Calculated properties

Q: What does DFT (r2SCAN) give for Ni2Cu2Ga (C2/m) (remark: metallic, and in good metals electrons carry most of the heat)?
A: The K/G is 3.36, the longitudinal sound velocity vL is 5.25 km s⁻¹, the shear wave velocity is 2.43 km s⁻¹, the average speed of sound is 2.73 km s⁻¹, the θD is 362 K and the minimum lattice thermal conductivity κ_min is 1.1 W m-1 K-1.

Q: What does DFT (r2SCAN) give for Nb3RuTa4 (P4/mmm, no. 123) (remark: metallic, and in good metals electrons carry most of the heat)?
A: The K/G is 3.16, the longitudinal sound velocity vL is 4.74 km s⁻¹, the shear wave velocity is 2.24 km s⁻¹, the average speed of sound is 2.52 km s⁻¹, the θD is 289 K and the minimum lattice thermal conductivity κ_min is 0.76 W m-1 K-1.

Q: What does DFT (r2SCAN) give for AgInY (P-6m2, no. 187) (remark: metallic, and in good metals electrons carry most of the heat)?
A: The K/G is 1.94, the longitudinal sound velocity vL is 4.07 km s⁻¹, the shear wave velocity is 2.25 km s⁻¹, the average speed of sound is 2.51 km s⁻¹, the θD is 260 K and the minimum lattice thermal conductivity κ_min is 0.58 W m-1 K-1.

Q: What does DFT (r2SCAN) give for Al3Ge3Y (R-3, no. 148) (remark: metallic, and in good metals electrons carry most of the heat)?
A: The K/G is 1.53, the longitudinal sound velocity vL is 5.46 km s⁻¹, the shear wave velocity is 3.23 km s⁻¹, the average speed of sound is 3.58 km s⁻¹, the θD is 381 K and the minimum lattice thermal conductivity κ_min is 0.85 W m-1 K-1.

Q: What does r²SCAN+rVV10 give for InLa6Te5 (C2/m, no. 12) (remark: metallic, and in good metals electrons carry most of the heat)?
A: The K/G is 1.97, the longitudinal sound velocity vL is 3.83 km s⁻¹, the shear wave velocity is 2.11 km s⁻¹, the average speed of sound is 2.35 km s⁻¹, the θD is 215 K and the minimum lattice thermal conductivity κ_min is 0.43 W m-1 K-1.

Q: What does DFT (r2SCAN) give for O6PtY2Zn (P21/c, no. 14)?
A: The K/G is 2.92, the longitudinal sound velocity vL is 5.94 km s⁻¹, the shear wave velocity is 2.88 km s⁻¹, the average speed of sound is 3.24 km s⁻¹, the θD is 426 K and the minimum lattice thermal conductivity κ_min is 1.3 W m-1 K-1.

Task: estimate the r²SCAN+U result for CoHoO3 (Pnma, no. 62).
Answer: K/G 1.99, longitudinal sound velocity vL 6.51 km s⁻¹, shear wave velocity 3.57 km s⁻¹, average speed of sound 3.98 km s⁻¹, θD 548 K and minimum lattice thermal conductivity κ_min 1.6 W m-1 K-1

Task: estimate the DFT (r2SCAN) result for AlRh2Si (Cmcm, no. 63) (remark: metallic, and in good metals electrons carry most of the heat).
Answer: K/G 2.77, longitudinal sound velocity vL 6.18 km s⁻¹, shear wave velocity 3.05 km s⁻¹, average speed of sound 3.43 km s⁻¹, θD 429 K and minimum lattice thermal conductivity κ_min 1.2 W m-1 K-1

Task: estimate the DFT (r2SCAN) result for SrCa2 (Immm) (remark: metallic, and in good metals electrons carry most of the heat).
Answer: K/G 1.96, longitudinal sound velocity vL 3.65 km s⁻¹, shear wave velocity 2.01 km s⁻¹, average speed of sound 2.24 km s⁻¹, θD 184 K and minimum lattice thermal conductivity κ_min 0.33 W m-1 K-1

Task: estimate the r²SCAN+U result for BaV2(P2O7)2 (C2/c).
Answer: K/G 1.29, longitudinal sound velocity vL 5.77 km s⁻¹, shear wave velocity 3.56 km s⁻¹, average speed of sound 3.93 km s⁻¹, θD 503 K and minimum lattice thermal conductivity κ_min 1.3 W m-1 K-1

Task: estimate the r²SCAN+rVV10 result for C9H10O3 (P21, no. 4).
Answer: K/G 1.85, longitudinal sound velocity vL 3.93 km s⁻¹, shear wave velocity 2.20 km s⁻¹, average speed of sound 2.45 km s⁻¹, θD 351 K and minimum lattice thermal conductivity κ_min 1.1 W m-1 K-1

Task: estimate the DFT (r2SCAN) result for Ga2Ti3 (P4/mbm, no. 127) (remark: metallic, and in good metals electrons carry most of the heat).
Answer: K/G 1.65, longitudinal sound velocity vL 6.22 km s⁻¹, shear wave velocity 3.60 km s⁻¹, average speed of sound 4.00 km s⁻¹, θD 468 K and minimum lattice thermal conductivity κ_min 1.2 W m-1 K-1

Task: estimate the DFT (r2SCAN) result for Li4SnS4 (Pnma).
Answer: K/G 2.04, longitudinal sound velocity vL 4.64 km s⁻¹, shear wave velocity 2.53 km s⁻¹, average speed of sound 2.82 km s⁻¹, θD 310 K and minimum lattice thermal conductivity κ_min 0.74 W m-1 K-1

Q: What does DFT (r2SCAN) give for As12Ru4Sr (Im-3, no. 204) (remark: metallic, and in good metals electrons carry most of the heat)?
A: The K/G is 1.69, the longitudinal sound velocity vL is 5.65 km s⁻¹, the shear wave velocity is 3.25 km s⁻¹, the average speed of sound is 3.61 km s⁻¹, the θD is 407 K and the minimum lattice thermal conductivity κ_min is 0.97 W m-1 K-1.

Q: What does DFT (r2SCAN) give for GdCoGe (Pnma) (remark: metallic, and in good metals electrons carry most of the heat)?
A: The K/G is 1.35, the longitudinal sound velocity vL is 4.26 km s⁻¹, the shear wave velocity is 2.60 km s⁻¹, the average speed of sound is 2.87 km s⁻¹, the θD is 324 K and the minimum lattice thermal conductivity κ_min is 0.76 W m-1 K-1.

Q: What does r²SCAN+U give for CrMoO4 (I41md, no. 109)?
A: The K/G is 2.00, the longitudinal sound velocity vL is 8.26 km s⁻¹, the shear wave velocity is 4.52 km s⁻¹, the average speed of sound is 5.04 km s⁻¹, the θD is 684 K and the minimum lattice thermal conductivity κ_min is 2.0 W m-1 K-1.

Task: estimate the r²SCAN+U+rVV10 result for CrHO2 (R3m, no. 160).
Answer: K/G 2.53, longitudinal sound velocity vL 6.95 km s⁻¹, shear wave velocity 3.54 km s⁻¹, average speed of sound 3.96 km s⁻¹, θD 576 K and minimum lattice thermal conductivity κ_min 1.9 W m-1 K-1

Task: estimate the DFT (r2SCAN) result for Al3Cu4 (R-3, no. 148) (remark: metallic, and in good metals electrons carry most of the heat).
Answer: K/G 2.72, longitudinal sound velocity vL 5.79 km s⁻¹, shear wave velocity 2.88 km s⁻¹, average speed of sound 3.23 km s⁻¹, θD 413 K and minimum lattice thermal conductivity κ_min 1.2 W m-1 K-1

Task: estimate the DFT (r2SCAN) result for GeMn2V (P4/mmm, no. 123) (remark: metallic, and in good metals electrons carry most of the heat).
Answer: K/G 1.55, longitudinal sound velocity vL 5.05 km s⁻¹, shear wave velocity 2.97 km s⁻¹, average speed of sound 3.30 km s⁻¹, θD 406 K and minimum lattice thermal conductivity κ_min 1.0 W m-1 K-1

Q: What does DFT (r2SCAN) give for Ta4BSe5 (C2/m) (remark: metallic, and in good metals electrons carry most of the heat)?
A: The K/G is 1.40, the longitudinal sound velocity vL is 3.96 km s⁻¹, the shear wave velocity is 2.40 km s⁻¹, the average speed of sound is 2.65 km s⁻¹, the θD is 293 K and the minimum lattice thermal conductivity κ_min is 0.67 W m-1 K-1.

Q: What does DFT (r2SCAN) give for Ge6Ir7Mg4 (Im-3m, no. 229) (remark: metallic, and in good metals electrons carry most of the heat)?
A: The K/G is 2.13, the longitudinal sound velocity vL is 4.95 km s⁻¹, the shear wave velocity is 2.66 km s⁻¹, the average speed of sound is 2.97 km s⁻¹, the θD is 354 K and the minimum lattice thermal conductivity κ_min is 0.92 W m-1 K-1.

Q: What does r²SCAN+U give for CeKO2 (R-3m, no. 166)?
A: The K/G is 1.80, the longitudinal sound velocity vL is 5.12 km s⁻¹, the shear wave velocity is 2.90 km s⁻¹, the average speed of sound is 3.22 km s⁻¹, the θD is 366 K and the minimum lattice thermal conductivity κ_min is 0.88 W m-1 K-1.

Q: What does r²SCAN+rVV10 give for C28H34N4O2 (P-1, no. 2)?
A: The K/G is 2.71, the longitudinal sound velocity vL is 4.16 km s⁻¹, the shear wave velocity is 2.07 km s⁻¹, the average speed of sound is 2.32 km s⁻¹, the θD is 342 K and the minimum lattice thermal conductivity κ_min is 1.1 W m-1 K-1.

Q: What does r²SCAN+rVV10 give for C12H14N2O3 (P-1, no. 2)?
A: The K/G is 2.94, the longitudinal sound velocity vL is 3.68 km s⁻¹, the shear wave velocity is 1.78 km s⁻¹, the average speed of sound is 2.00 km s⁻¹, the θD is 292 K and the minimum lattice thermal conductivity κ_min is 0.97 W m-1 K-1.

Task: estimate the DFT (r2SCAN) result for AuScZr2 (P4mm, no. 99) (remark: metallic, and in good metals electrons carry most of the heat).
Answer: K/G 2.29, longitudinal sound velocity vL 4.33 km s⁻¹, shear wave velocity 2.28 km s⁻¹, average speed of sound 2.55 km s⁻¹, θD 272 K and minimum lattice thermal conductivity κ_min 0.64 W m-1 K-1

Task: estimate the DFT (r2SCAN) result for Co2SnY2 (Cmmm, no. 65) (remark: metallic, and in good metals electrons carry most of the heat).
Answer: K/G 1.95, longitudinal sound velocity vL 4.55 km s⁻¹, shear wave velocity 2.51 km s⁻¹, average speed of sound 2.80 km s⁻¹, θD 303 K and minimum lattice thermal conductivity κ_min 0.70 W m-1 K-1

Task: estimate the DFT (r2SCAN) result for Na2O5Te2 (C2/c, no. 15).
Answer: K/G 1.73, longitudinal sound velocity vL 3.63 km s⁻¹, shear wave velocity 2.07 km s⁻¹, average speed of sound 2.31 km s⁻¹, θD 277 K and minimum lattice thermal conductivity κ_min 0.71 W m-1 K-1

Task: estimate the DFT (r2SCAN) result for Ga2N2NbTi3 (P3m1, no. 156) (remark: metallic, and in good metals electrons carry most of the heat).
Answer: K/G 1.58, longitudinal sound velocity vL 7.20 km s⁻¹, shear wave velocity 4.22 km s⁻¹, average speed of sound 4.68 km s⁻¹, θD 590 K and minimum lattice thermal conductivity κ_min 1.6 W m-1 K-1

Q: What does DFT (r2SCAN) give for AlCrS3 (Pnma)?
A: The K/G is 1.74, the longitudinal sound velocity vL is 5.28 km s⁻¹, the shear wave velocity is 3.01 km s⁻¹, the average speed of sound is 3.35 km s⁻¹, the θD is 364 K and the minimum lattice thermal conductivity κ_min is 0.84 W m-1 K-1.

Q: What does DFT (r2SCAN) give for Pd5Pt (C2/m, no. 12) (remark: metallic, and in good metals electrons carry most of the heat)?
A: The K/G is 3.22, the longitudinal sound velocity vL is 4.57 km s⁻¹, the shear wave velocity is 2.14 km s⁻¹, the average speed of sound is 2.41 km s⁻¹, the θD is 291 K and the minimum lattice thermal conductivity κ_min is 0.81 W m-1 K-1.

Q: What does DFT (r2SCAN) give for MoRhV (P4/nmm, no. 129) (remark: metallic, and in good metals electrons carry most of the heat)?
A: The K/G is 2.63, the longitudinal sound velocity vL is 6.07 km s⁻¹, the shear wave velocity is 3.05 km s⁻¹, the average speed of sound is 3.42 km s⁻¹, the θD is 419 K and the minimum lattice thermal conductivity κ_min is 1.1 W m-1 K-1.

Task: estimate the DFT (r2SCAN) result for Ba2MgSi3Zn4 (P-4m2, no. 115) (remark: metallic, and in good metals electrons carry most of the heat).
Answer: K/G 1.45, longitudinal sound velocity vL 4.73 km s⁻¹, shear wave velocity 2.84 km s⁻¹, average speed of sound 3.14 km s⁻¹, θD 337 K and minimum lattice thermal conductivity κ_min 0.75 W m-1 K-1